{"formula": "MgO", "case": "F interstitial, at the chemical-potential limit giving the lowest formation energy, Δμ(F) = -3.34 eV (elemental reference)", "xc": "r2SCAN with HSE06 band edges", "remark": "a lower state may be missing; the guest may have taken a host atom's site; not checked against measurements", "formation energy with Fermi level at valence band top (charge +1) [eV]": 2.19}
{"formula": "corundum-type Ga2O3", "case": "H interstitial, at the chemical-potential limit giving the lowest formation energy, Δμ(H) = -0.71 eV (elemental reference)", "xc": "r2SCAN with HSE06 band edges + a hydrogenic model with r2SCAN's band mass", "remark": "not checked against measurements", "formation energy with Fermi level at valence band top (charge 0) [eV]": 2.80}
{"formula": "monoclinic B4C", "sg": "No. 8", "case": "F interstitial, at the chemical-potential limit giving the lowest formation energy, Δμ(F) = -3.95 eV (elemental reference)", "xc": "r2SCAN with HSE06 band edges", "remark": "a lower state may be missing; not checked against measurements", "formation energy with Fermi level at valence band top (charge +1) [eV]": 2.31, "formation energy with Fermi level at valence band top (charge -1) [eV]": 8.24, "formation energy with Fermi level in mid gap [eV]": 4.21}
{"formula": "ferroelectric NbLiO3", "case": "Cu substituting for Li, each chemical potential set to the energy per atom of the pure element", "xc": "DFT-HSE06", "remark": "not checked against measurements", "formation energy with Fermi level at valence band top (charge 0) [eV]": 3.37}
{"formula": "gamma-InSe", "sg": "R3m", "case": "interstitial Cl, in the growth that favours it most, with chemical potentials relative to the elements of -1.82 eV for Cl", "xc": "r2SCAN+rVV10 with HSE06 band edges", "remark": "a lower state may be missing; not converged with the cell's size; not checked against measurements", "formation energy with Fermi level at valence band top (charge +1) [eV]": 0.02, "formation energy with Fermi level at valence band top (charge -1) [eV]": 2.03, "formation energy with Fermi level in mid gap [eV]": 0.59}
{"formula": "cubic C", "sg": "No. 227", "case": "Pd interstitial, at the chemical-potential limit giving the lowest formation energy, Δμ(Pd) = 0 eV (elemental reference)", "xc": "r2SCAN with HSE06 band edges", "remark": "a lower state may be missing; an unsure finite-size correction; not checked against measurements", "formation energy with Fermi level at valence band top (charge +2) [eV]": 19.71}
{"formula": "beta-SiC", "case": "Pt substituting for C, dopant-favourable growth limit, (Δμ_Pt, Δμ_C) = (-0.93, -0.14) eV with respect to the elements", "xc": "r2SCAN with HSE06 band edges", "remark": "not converged with the cell's size; not checked against measurements", "formation energy with Fermi level at valence band top (charge +2) [eV]": 1.43, "formation energy with Fermi level at valence band top (charge +1) [eV]": 3.33, "formation energy with Fermi level at valence band top (charge 0) [eV]": 5.46, "formation energy with Fermi level in mid gap [eV]": 3.66}
{"formula": "monoclinic Al7BN8", "sg": "No. 8", "case": "In substituting for B, chemically ordered alloy, growth conditions giving the lowest formation energy, Δμ(In) = 0 eV, Δμ(B) = -1.72 eV with respect to elemental In and B", "xc": "r2SCAN with HSE06 band edges", "remark": "the host itself is unstable; the chemical potentials are unsure; not converged with the cell's size; not checked against measurements", "formation energy with Fermi level at valence band top (charge 0) [eV]": -1.26, "formation energy with Fermi level at valence band top (charge -1) [eV]": 3.99, "formation energy with Fermi level at valence band top (charge -2) [eV]": 8.41, "formation energy with Fermi level at valence band top (charge -3) [eV]": 14.25, "formation energy with Fermi level at valence band top (charge -4) [eV]": 19.56, "formation energy with Fermi level in mid gap [eV]": -1.26}
{"formula": "yttrium aluminum garnet (Al5Y3O12)", "case": "N interstitial, at the chemical-potential limit giving the lowest formation energy, Δμ(N) = -1.03 eV (elemental reference)", "xc": "r2SCAN with HSE06 band edges", "remark": "a lower state may be missing; not checked against measurements", "formation energy with Fermi level at valence band top (charge +2) [eV]": 2.12, "formation energy with Fermi level at valence band top (charge 0) [eV]": 6.30, "formation energy with Fermi level at valence band top (charge -1) [eV]": 9.71, "formation energy with Fermi level at valence band top (charge -3) [eV]": 19.00, "formation energy with Fermi level in mid gap [eV]": 6.30}
{"formula": "AlN", "case": "Fe substituting for Al, dopant-favourable growth limit, (Δμ_Fe, Δμ_Al) = (0, -2.23) eV with respect to the elements", "xc": "r2SCAN with HSE06 band edges", "remark": "an unsure finite-size correction; not checked against measurements", "formation energy with Fermi level at valence band top (charge -3) [eV]": 17.24}
{"formula": "cubic BAs", "case": "Fe interstitial, at the chemical-potential limit giving the lowest formation energy, Δμ(Fe) = -0.39 eV (elemental reference)", "xc": "r2SCAN with HSE06 band edges", "remark": "a lower state may be missing; not checked against measurements", "formation energy with Fermi level at valence band top (charge +1) [eV]": 3.20, "formation energy with Fermi level at valence band top (charge 0) [eV]": 3.64, "formation energy with Fermi level at valence band top (charge -1) [eV]": 5.90, "formation energy with Fermi level in mid gap [eV]": 3.64}
{"formula": "rhombohedral Bi2Te3", "sg": "No. 166", "case": "B interstitial, at the chemical-potential limit giving the lowest formation energy, Δμ(B) = 0 eV (elemental reference)", "xc": "r2SCAN+rVV10 with HSE06 band edges + a hydrogenic model with r2SCAN's band mass", "remark": "a lower state may be missing; not checked against measurements", "formation energy with Fermi level at valence band top (charge 0) [eV]": 2.77}
{"formula": "zinc-blende AlP", "sg": "F-43m", "case": "C on P's site, in the growth that favours it most, with chemical potentials relative to the elements of 0 eV for C and -1.11 eV for P", "xc": "r2SCAN with HSE06 band edges + a hydrogenic model with r2SCAN's band mass", "remark": "not checked against measurements", "formation energy with Fermi level at valence band top (charge 0) [eV]": 2.18}
{"formula": "MgAl2O4 spinel", "sg": "Fd-3m", "case": "H on O's site, in the growth that favours it most, with chemical potentials relative to the elements of -0.71 eV for H and -5.61 eV for O", "xc": "r2SCAN with HSE06 band edges", "remark": "not checked against measurements", "formation energy with Fermi level at valence band top (charge +1) [eV]": -3.50, "formation energy with Fermi level at valence band top (charge -1) [eV]": 9.81, "formation energy with Fermi level in mid gap [eV]": 0.09}
{"formula": "monoclinic Al7InN8", "sg": "No. 8", "case": "W substituting for Al, ordered alloy, 4b site with 4 N nearest neighbors at an average distance of 1.90 Å, Δμ_W = -1.09 eV and Δμ_Al = -3.06 eV relative to the elemental phases", "xc": "r2SCAN with HSE06 band edges", "remark": "an unsure finite-size correction; not checked against measurements", "formation energy with Fermi level at valence band top (charge +3) [eV]": -3.57}
{"formula": "monoclinic ZrO2", "case": "Cu substituting for Zr, each chemical potential set to the energy per atom of the pure element", "xc": "DFT-HSE06", "remark": "a hybrid suits this metal reservoir poorly; not checked against measurements", "formation energy with Fermi level at valence band top (charge -2) [eV]": 14.85, "formation energy with Fermi level at valence band top (charge -3) [eV]": 19.00}
{"formula": "bixbyite In2O3", "sg": "No. 206", "case": "Pd interstitial, at the chemical-potential limit giving the lowest formation energy, Δμ(Pd) = 0 eV (elemental reference)", "xc": "r2SCAN with HSE06 band edges", "remark": "a lower state may be missing; an unsure finite-size correction; not checked against measurements", "formation energy with Fermi level at valence band top (charge +4) [eV]": -2.34, "formation energy with Fermi level at valence band top (charge +3) [eV]": -1.66}
{"formula": "alpha-GeSe", "case": "Si substituting for Se, dopant-favourable growth limit, (Δμ_Si, Δμ_Se) = (-0.61, -0.45) eV with respect to the elements", "xc": "r2SCAN+rVV10 with HSE06 band edges", "remark": "not checked against measurements", "formation energy with Fermi level at valence band top (charge 0) [eV]": 2.81, "formation energy with Fermi level at valence band top (charge -1) [eV]": 3.35, "formation energy with Fermi level at valence band top (charge -2) [eV]": 3.76, "formation energy with Fermi level in mid gap [eV]": 2.40}
{"formula": "rutile TiO2", "sg": "No. 136", "case": "C interstitial, at the chemical-potential limit giving the lowest formation energy, Δμ(C) = 0 eV (elemental reference)", "xc": "r2SCAN with HSE06 band edges", "remark": "a lower state may be missing; not checked against measurements", "formation energy with Fermi level at valence band top (charge +4) [eV]": -7.69, "formation energy with Fermi level in mid gap [eV]": -0.93}
{"formula": "tetragonal TiPbO3", "sg": "No. 99", "case": "Ta substituting for Pb, dopant-favourable growth limit, (Δμ_Ta, Δμ_Pb) = (-4.48, 0) eV with respect to the elements", "xc": "r2SCAN with HSE06 band edges", "remark": "not checked against measurements", "formation energy with Fermi level at valence band top (charge +3) [eV]": -3.18, "formation energy with Fermi level in mid gap [eV]": 1.41}
{"formula": "rhombohedral GaInZnO4", "sg": "No. 160", "case": "Rh substituting for In, dopant-favourable growth limit, (Δμ_Rh, Δμ_In) = (-0.73, -2.98) eV with respect to the elements", "xc": "r2SCAN with HSE06 band edges", "remark": "the defect may not keep this charge in a larger cell; not checked against measurements", "formation energy with Fermi level at valence band top (charge +3) [eV]": -0.83}
{"formula": "orthorhombic Si2CN4", "sg": "No. 41", "case": "Mg substituting for Si, at chemical potentials of -3.01 eV (Mg) and -2.98 eV (Si) with respect to the elemental reference phases", "xc": "r2SCAN with HSE06 band edges", "remark": "the host itself is unstable; the chemical potentials are unsure; not converged with the cell's size; not checked against measurements", "formation energy with Fermi level at valence band top (charge -2) [eV]": 7.75, "formation energy with Fermi level in mid gap [eV]": 1.98}
{"formula": "cubic AlIn3As4", "sg": "No. 215", "case": "Cu substituting for In, chemically ordered alloy, growth conditions giving the lowest formation energy, Δμ(Cu) = 0 eV, Δμ(In) = -0.72 eV with respect to elemental Cu and In", "xc": "r2SCAN+rVV10 with HSE06 band edges", "remark": "not checked against measurements", "formation energy with Fermi level at valence band top (charge -1) [eV]": 1.87, "formation energy with Fermi level at valence band top (charge -2) [eV]": 2.59, "formation energy with Fermi level in mid gap [eV]": 1.35}
{"formula": "zinc-blende InP", "sg": "F-43m", "case": "Re on In's site, in the growth that favours it most, with chemical potentials relative to the elements of -0.15 eV for Re and -0.05 eV for In", "xc": "r2SCAN+rVV10 with HSE06 band edges", "remark": "not checked against measurements", "formation energy with Fermi level at valence band top (charge +2) [eV]": 1.73, "formation energy with Fermi level at valence band top (charge +1) [eV]": 1.95, "formation energy with Fermi level at valence band top (charge 0) [eV]": 2.50, "formation energy with Fermi level at valence band top (charge -1) [eV]": 4.14, "formation energy with Fermi level at valence band top (charge -2) [eV]": 6.03, "formation energy with Fermi level in mid gap [eV]": 2.50}